Simulation summary

Compound; Symmetry; Case; Method; Remark; Result
ZrTiGe; Ima2; -; rMS-RPBEl; -; theoretical band-gap energy 0.00 eV
LaRhAsF; P4/nmm; (101) surface, 7.3 Å film; OFR2; doubtful: the gap is so narrow that the bands may be crossed or inverted; theoretical band-gap energy 0.08 eV
Ge3Si; C2; Al substituting for Si (next to 3 Ge and 1 Si), 1 in 6; DFT (r2SCAN); -; "unit-cell parameter a 8.365 Å; lattice parameter b 8.355 Å; cell parameter along the c axis 6.982 Å; avg. dopant–NN distance (4 neighbors) 2.498 Å; relative change in volume per atom 0.881 %"
Mg3Cd2HgTe6; Cm; neutral Mg_Cd center (site 2 of 2), simulation box of 36 atoms; DFT (r2SCAN); -; "theoretical maximum gap around the Fermi energy 1.462 eV; theoretical gap between the highest occupied and lowest unoccupied levels 1.462 eV"
NbIr4Al5; P4/mmm; Sn substituting for Al (site 3 of 3), 1 in 20; DFT (r2SCAN); -; "unit-cell parameter a 2.955 Å; cell parameter along the c axis 16.34 Å; avg. dopant–NN distance (8 neighbors) 2.679 Å; relative change in volume per atom 1.548 %"
ScMnFe2C; P4/mmm; -; HSEsol; -; "DOS near EF (about ±0.4 eV) 0.359 states/eV per atom; spin polarisation in the vicinity of the Fermi level -15.73 %; maximum local spin moment 3.107 μ_B"
SnGe5; Cmc2_1; -; HISS; -; theoretical lowest direct band-gap energy E_dir 0.568 eV
SnSiGe2; Pm; neutral Sn-on-Ge antisite (next to 3 Ge and 1 Sn), 32-atom cell, from the pure elements; optB88-vdW; doubtful: it includes the strain energy of another functional's geometry; formation energy 0.22 eV